Computed values

PET-OMat-S (machine-learned potential) gives the (001) surface of Hf2RuAu6 (C2/m) (12.4 Å film) a surface energy γ of 1.34 J m⁻². hybrid DFT (HSE06) gives the (11-20) surface of CsFeGaF6 (P312) (10.8 Å film) a surface energy γ of 0.31 J m⁻². hybrid DFT (HSE06) gives the (0001) facet of CoNi3Cu2 (P-3m1) (12.2 Å film) (remark: doubtful: it includes the strain energy of another functional's geometry) a surface energy γ of 1.50 J m⁻². DFT (PBEsol) predicts that the (100) facet of YCo2Ge2 (I4/mmm) (7.8 Å film) has a surface energy γ of 2.00 J m⁻². DFT (PBEsol) gives the (110) facet of MgAu7Al2 (I4/mmm) (4.3 Å film) a surface energy γ of 0.98 J m⁻². DFT (PBEsol) gives the (100) surface of YCu2Zn (Pnma) (10.2 Å film) a surface energy γ of 1.53 J m⁻². DFT (r2SCAN) predicts that the (001) facet of SrHN (Cmcm) (13.6 Å film) has a surface energy γ of 0.37 J m⁻². DFT (r2SCAN) gives the (110) facet of CoPt2 (I4/mmm) (5.7 Å film) a surface energy γ of 2.26 J m⁻². PET-OMat-S (machine-learned potential) gives the (110) facet of Sc5Pt4Zn (P4/mmm) (9.4 Å film) a surface energy γ of 1.16 J m⁻². hybrid DFT (HSE06) predicts that the (100) facet of LaNiSiN (P4/nmm) (5.7 Å film) (remark: doubtful: it includes the strain energy of another functional's geometry) has a surface energy γ of 1.58 J m⁻². DFT (r2SCAN) predicts that the (110) facet of LiZrRhPb (F-43m) (11.5 Å film) has a surface energy γ of 1.45 J m⁻². hybrid DFT (HSE06) gives the (101) facet of Nb4NiP (P4/mcc) (3.8 Å film) (remark: doubtful: it includes the strain energy of another functional's geometry) a surface energy γ of 2.24 J m⁻². PET-MAD-S 1.6 (machine-learned potential) predicts that the (101) facet of ThCr2Si2-type BaRh2As2 (I4/mmm) (11.5 Å film) has a surface energy γ of 0.90 J m⁻². DFT-LDA predicts that the (110) facet of Mo2RhNi (Pmmm) (4.4 Å film) (remark: doubtful: it includes the strain energy of another functional's geometry) has a surface energy γ of 2.72 J m⁻². DFT (PBEsol) gives the (001) facet of Sc2TiMnSi2 (P-4m2) (14.1 Å film) a surface energy γ of 1.21 J m⁻². SevenNet-0 (machine-learned potential) predicts that the (11-20) facet of Ga3N2P (P3m1) (6.8 Å film) has a surface energy γ of 0.42 J m⁻².